DFT results

At the transition-state theory on optB88-vdW//r²SCAN+rVV10 level, the reaction HfCp(NMe2)3 → C11H22HfN3* + H* (by C-H scission; HfCp(NMe2)3 = (cyclopentadienyl)tris(dimethylamido)hafnium) at a full inhibitor layer of butylphosphonic acid (bound by BuPO3H2 → PC4H10O3* + ½ H2; 5.7 per nm²) on bare ruthenium(0001) (1.57 nm² cell, gas at 10 Pa) (remark: not checked against measurements; a surface atom is drawn up, over an unknown barrier; from a constrained structure, not a true saddle; the final products' energy is unknown; the reference layer relaxed to a lower form; with estimated vibrations) shows a log10 of the net rate per site in s⁻¹, ignoring competing reactions (150 °C) of -94.5, a log10 of the net rate per site in s⁻¹, ignoring competing reactions (250 °C) of -77.8 and a log10 of the net rate per site in s⁻¹, ignoring competing reactions (350 °C) of -66.4.
According to HSE06+rVV10 on r²SCAN+rVV10 geometries, single Zr atom on suspended 1H-MoS2 monolayer with three S-column vacancies surrounding a single ring (remark: not checked against measurements; assumes that the spin changes freely; leaving the opening costs more) has a barrier to pass through the sheet from where it lands of 2.27 eV.
At the r²SCAN+rVV10//rev-vdW-DF2 level, Ti(C2H5)I3* → Ti(C2H4)I3* + H* on the Al-terminated Al3Ti(110) surface (remark: the same calculation in rev-vdW-DF2 missed its lab check; may include the slab's own magnetism; further bonds break past the saddle) shows an activation barrier from the adsorbed reactant of 0.88 eV.
According to detailed balance with unit sticking on r²SCAN+rVV10//rev-vdW-DF2, AlCpCl2 adsorbed on Al-terminated θ-CuAl2(001) (remark: the same calculation in rev-vdW-DF2 missed its lab check on binding energies) has a log10 of the desorption rate constant in s⁻¹ (200 °C) of 0.2, a log10 of the desorption rate constant in s⁻¹ (300 °C) of 3.1 and a log10 of the desorption rate constant in s⁻¹ (400 °C) of 5.0.
At the LAK on r²SCAN geometries level, a Zn atom (bonded to 5 O; 3.44 Å from the defect) at interstitial H (charge -1; as H on metal; nearest metals Zn at 1.7 Å, Ga at 1.9 Å, In at 3.0 Å, In at 3.3 Å and Zn at 3.4 Å) in InGaZnO4 in the amorphous phase (remark: such values missed their lab check; a learned potential made the glass; usually not the lowest form at this charge) shows a quadrupole coupling C_Q of ⁶⁷Zn of 21.8 MHz.
At the ωB97M-V/SMD//B3LYP-D4 with 12 explicit outer waters level, [Zn(H2O)6]²⁺ + S2O3²⁻ = [Zn(S2O3)(H2O)5] + H2O (aqueous) (ligand, in any protonation state: thiosulfate) (remark: this method missed its lab check; the method's mean absolute error on like measurements is 1.8 log units) shows a log10 of the binding constant at 25 °C of 3.6 and a standard Gibbs energy of reaction at 25 °C of -20.3 kJ/mol.
At the B2GP-PLYP-D3(BJ)//ωB97X-D3(BJ) level, the gas-phase dissociative ionization e⁻ + PMe2(NEt2) → PMe(NEt2) + CH3⁺ + 2 e⁻ (remark: not checked against measurements) shows a thermochemical threshold energy at 0 K of 12.61 eV.
At the r²SCAN+rVV10 level, a loss peak (mostly the scissor of NH2 bonded to Si; the higher in wavenumber of 2 such) in the infrared difference spectrum (after less before, reacting groups only, field normal to the surface, 20 cm-1 line width) of the step N-H* + HfCl4 → N-HfCl3* + HCl on low-cristobalite SiO2(101) (NH2 coverage: 4.9 nm⁻²) (1.6 nm² cell) (remark: not checked against measurements; one of several forms of this termination; the product may have lower forms) shows an infrared intensity lost (per cell, as that of one line of the same height) of 49 km/mol.
According to RPBE//rev-vdW-DF2, an adlayer of PF3 on Ni-terminated δ-Ni2Si(100) (axes b < a < c) (1.05 nm² cell) (remark: not checked against measurements; at best metastable in rev-vdW-DF2; a forced packing, past saturation) has a mean adsorption energy per adsorbate (negative if bound) (6.7 per nm²) of 0.05 eV and a mean adsorption energy per adsorbate (negative if bound) (7.6 per nm²) of 0.54 eV.
According to r²SCAN-D4//ωB97X-D3(BJ), the gas-phase dissociative electron attachment e⁻ + CoCp(CNMe) → Co(CNMe) + Cp⁻ (CNMe: methyl isocyanide) (remark: not checked against measurements) has a thermochemical threshold energy at 0 K of 2.17 eV.
At the DFT (PBEsol) level, substitutional Ta (Mo site) at the 1/2⟨111⟩ dislocation of edge character in Mo (space group Im-3m) (Burgers vector 1/2⟨111⟩, line along ⟨112⟩, glide plane (110), one defect per 7.7 Å of line) shows a distance from Ta to its nearest atom (at the core) of 2.7 Å, a Löwdin charge of Ta (at the core) of 0.10 e, a distance of its best site from the core's centre of 1.7 Å and an excess Voronoi volume of its best site in the clean core of 15.5 %.
At the r²SCAN ΔSCF on r²SCAN+rVV10 geometries level, an F atom (bonded to 2 W of the surface) of the adsorbed product of the step WF6 → WF5* + F* on clean (110) surface of tungsten (coverage 0.88 per nm²) (remark: not checked against measurements; the product may have lower forms) shows a core-level F 1s binding-energy shift (relative to F bonded to W in gaseous WF6, after adding the adsorbate-free surface's work function) of -4.15 eV, an initial-state part of the F 1s shift (relative to F bonded to W in gaseous WF6, after adding the adsorbate-free surface's work function) of -0.97 eV and a final-state (screening) part of the F 1s shift (relative to F bonded to W in gaseous WF6, after adding the adsorbate-free surface's work function) of -3.18 eV.
At the r²SCAN+rVV10 level, the reaction C2H4(g) → C2H4* (addition to dangling bonds; one C atom bonds to each site) at the two atoms of one dimer (bare Si and bare Si) on clean silicon (001) surface with a 2×1 reconstruction (2.36 nm² cell) (remark: this method missed its lab check on barriers) shows an activation barrier (from the adsorbed state) of 0.07 eV, a transition-state energy (relative to the separated reactants) of -0.79 eV and a reverse barrier of 1.56 eV.
At the transition-state theory on optB88-vdW//r²SCAN+rVV10 level, Mo(CO)6 adsorbed on a full inhibitor layer of acetic acid (bound by AcOH + NH2* → C2H3O2* + NH3; 4.3 per nm²) on a-Si3N4 slab terminated by NH2 (4.3 nm⁻²) and NH (4.3 nm⁻²) (1.16 nm² cell) (remark: not checked against measurements; one patch of a glass that a learned potential made; the slab has a lower form; with estimated vibrations) shows a Arrhenius activation energy of molecular desorption (250 °C) of 0.66 eV, a log10 of the rate constant of molecular desorption in s⁻¹ (150 °C) of 8.5, a log10 of the rate constant of molecular desorption in s⁻¹ (250 °C) of 10.0 and a log10 of the rate constant of molecular desorption in s⁻¹ (350 °C) of 11.0.
According to B3LYP-D4/C-PCM with 12 explicit outer waters, [Ag(C2H3N3)(H2O)2]⁺ in aqueous solution (T-shaped, singlet, ligand bound by 1 ring N, protonated at ring N; ligand, in any protonation state: 1,2,4-triazole) has a mean bond length from Ag to the ligand's ring N of 2.141 Å, a mean bond length from Ag to water of 2.439 Å, a number of hydrogen bonds donated to the outer waters of 5 and a number of hydrogen bonds accepted from the outer waters of 3.
According to TASK, N_O+F near the a-SiO2/a-InGaZnO4 interface (model 2) (6.4 Å into the amorphous InGaZnO4 from interface 1) (remark: one site in one model; shallow levels aren't counted; a nearby site is lower; a lower state of another sort isn't counted; includes a wider rearrangement of the stack; its depth differs with its charge) has a stable charge with the Fermi level at the VBM of amorphous InGaZnO4 of 4 e and a stable charge with the Fermi level at the CBM of amorphous InGaZnO4 of -2 e.
At the DFT-LDA level, the 8-formula-unit anatase TiO2 supercell with 1 Si substituted for Ti ((101) film at -2% biaxial strain, space group Cm, the ideal anatase cell's axes) (remark: not checked against measurements; includes local shifts around the defects) shows a mean polar displacement of Ti along a of 0.004 Å, a mean polar displacement of Ti along b of 0.000 Å, a mean polar displacement of Ti along c of 0.009 Å and an ionic polarization from formal charges of 1.7 μC/cm².
According to DFT (r2SCAN), interstitial As in CuAu-I ordered InGaAs2 (space group P-4m2) (In and Ga in alternate (001) planes (the real alloy is mostly random), charge +1) has a Bader charge of In (one atom 3.7 Å from the defect's centre) of 0.74 e, a Bader charge of In (mean over 2 atoms 4.1 Å from the defect's centre) of 0.70 e, a Bader charge of Ga (one atom 4.2 Å from the defect's centre) of 0.69 e, a Bader charge of In (mean over 2 atoms 4.3 Å from the defect's centre) of 0.71 e, a Bader charge of Ga (one atom 4.4 Å from the defect's centre) of 0.68 e and a Bader charge of In (mean over 2 atoms 4.5 Å from the defect's centre) of 0.71 e.
At the r²SCAN with half a core hole level, an O atom (neighbours In at 2.09 Å (which has 5 O), In at 2.12 Å (4 O), In at 2.23 Å (6 O), In at 2.47 Å (7 O); 2.52 Å from the defect) at an O vacancy (charge 0; the missing O was bonded to 3 In; nearest metals In at 1.8 Å, In at 1.9 Å, In at 2.5 Å, In at 3.2 Å and Zn at 3.5 Å) in In-Ga-Zn oxide (amorphous, 2:1:2 metal atomic ratio) (remark: such values missed their lab check; a learned potential made the glass) shows a shift of the onset of the O K-edge absorption (relative to the same atom without the defect) of -0.58 eV and a shift of the centroid of the O K-edge absorption (relative to the same atom without the defect) of -0.48 eV.
According to harmonic transition-state theory on rev-vdW-DF2, *CH3NCNCH2 → *CH3NCN + *CH2 on the Si-terminated (111) facet of CoSi2 (remark: this method missed its lab check on barriers) has a log10 of the forward rate constant in s⁻¹ (200 °C) of 3.3, a log10 of the forward rate constant in s⁻¹ (300 °C) of 5.1, a log10 of the forward rate constant in s⁻¹ (400 °C) of 6.3 and a log10 of the backward rate constant in s⁻¹ (300 °C, per site at unit coverages) of 2.8.
At the DFT (PBEsol) level, randomly placed Mo vacancies in MoSi2 (space group I4/mmm) (5.8 per 100 lattice sites, or 17% of the Mo sites) shows a root-mean-square displacement of the atoms from their lattice sites of 0.10 Å and a largest principal strain against the perfect crystal at equal volume (in any cell, uncertain by up to 2 points) of 1.0 %.
At the B3LYP-D4/C-PCM level, HF2⁻ attack on Si(OH)3-Cl in water leading to Si–Cl cleavage (3 further explicit waters, etchant at 1 mol/L, associative path) (remark: this method missed its lab check) shows a Gibbs energy rise at 25 °C (between the two points that set ωB97M-V's barrier) of 40.2 kJ/mol.
According to RPBE ΔSCF on r²SCAN+rVV10 geometries, a surface Pt atom (bonded to 9 Pt, and to Mo of the adsorbate; level with the adsorbate-free surface's top heavy atom) beside the adsorbed product of the step MoO2Cl2 → MoO2Cl* + Cl* on clean (111) surface of platinum (coverage 0.94 per nm²) (remark: its lab check passed, but had no case like this; the program warned about the relaxation's electronic state; the product may have lower forms) has a core-level Pt 4f7/2 binding energy (from the Fermi level, calibrated to one measured line) of 70.70 eV and a core-level Pt 4f7/2 binding-energy shift (relative to the substrate's own line) of -0.37 eV.
According to LC-ωPBE-D3(BJ)/SMD//B3LYP-D4, Si–Si bond rupture on H₂O attack in aqueous medium (silicon represented by the cluster SiF3–Si(SiH3)3) (3 further explicit waters, in pure water, associative path) (remark: this method missed its lab check) has a Gibbs energy of the product complex relative to the separated reactants (25 °C) of -77.4 kJ/mol.
According to DFT (PBEsol), migration of the C interstitial in m-HfO2 (path: the lowest for long-range travel along one line, charge +4) (remark: a rival form or path lies close; not checked against measurements) has a lowest principal value of the saddle's elastic dipole less the ground state's orientation average (positive if it expands the crystal) of -19.0 eV, a middle principal value of the saddle's elastic dipole less the ground state's orientation average (positive if it expands the crystal) of -7.5 eV and a highest principal value of the saddle's elastic dipole less the ground state's orientation average (positive if it expands the crystal) of 10.1 eV.
At the HISS level, substitutional carbon on the silicon site in the vicinity of the polar-face 4H-SiC/SiO2 interface (0.8 Å into the 4H-SiC from interface 1, the Si face, (0001), of 4H-SiC against SiO2, at a site bonded to 3 C + 1 O) (remark: one site in one model; includes a wider rearrangement of the stack; the same calculation in HSE06 missed its lab check) shows a transition level above valence band of 4H-SiC (+2/0) of 0.85 eV.
According to PBEsol ΔSCF on r²SCAN geometries, As on Ge's site next to P on Ge's site in diamond-cubic Ge (space group Fd-3m) (at the measured lattice, charge 0, atom: As with 3 Ge at 2.47 Å, part of the defect) (remark: such values missed their lab check; one k-point can split like atoms by about 0.3 eV; less sure, as charge may have moved towards the hole) has a core-level As 3d binding-energy shift (relative to As on Ge's site at charge +1) of -0.89 eV.
At the transition-state theory on PBE0-D3(BJ) with Lindemann falloff level, the gas-phase reaction Zr(N(CH3)2)4 → ZrH(N(CH3)2)3 + CH3NCH2 (remark: the same calculation in ωB97M-V missed its lab check on main-group rates; the saddle lies below the separated products) shows a log10 of the rate constant in s⁻¹ (300 °C, in 100 Pa of N2) of -4.1.
According to DFT (r2SCAN), the bound vacancy–oxygen pair in Pd (space group Fm-3m) (O next to 3 Pd) (remark: run without spin, though r2SCAN would give the crystal moments) has a shortest O-Pd distance of 1.98 Å and a distance of O from the nearest ideal Pd site (a vacated one) of 1.21 Å.
According to ωB97M-V/C-PCM//B3LYP-D4, the aqueous reaction SiF3(Si(SiH3)3) + H2O → SiF3(OH) + SiH(SiH3)3 (undissociated molecules at 1 mol/L in pure water, no explicit solvent) (remark: checked against only a few measurements) has a Gibbs energy of reaction at 25 °C of -111.1 kJ/mol.
At the PBEsol + Boltzmann transport with a constant mean free path level, Ti3AuH3 (space group Pm-3n) (r2SCAN structure) (remark: the same calculation in r2SCAN missed its lab check) shows an apparent carrier density from the size of the mean Hall coefficient at 295 K of 2.06 ×10²² cm⁻³ and a Hall mobility at 295 K per nm of mean free path of 2.03 cm²/(V s).
At the HSE06 (relaxed in HSE06) level, a single Cl-for-O substitution in an amorphous oxide with cation composition In:Ga:Zn = 2:3:1 (at an O site originally bonded to Ga at 1.84 Å, Ga at 1.87 Å, In at 2.07 Å, Fermi level at the conduction band minimum, against ½Cl2 and ½O2) (remark: a learned potential made the glass; not checked against measurements; one site in one model; the glass itself moved as HSE06 relaxed it) shows a formation energy (charge +1) of 2.50 eV.